Formula, Space group, Functional, Remark, Energy of mixing from Ba2ScTaO6 and Ba2SbTaO6 in the P4/mmm structure [meV/atom]
Ba4ScSbTa2O12, "P4/mmm, tetragonal", MACE-MPA-0 (machine-learned potential), doubtful: the cell and its end members may not have kept one structure, 10.54